First-principles data

MgTa2S4 (Pmma)
functional: r2SCAN meta-GGA
computed band gap: 0.37 eV

LiFe2Pd4Cu (R-3m)
functional: r2SCAN meta-GGA
formation enthalpy: -0.21 eV/atom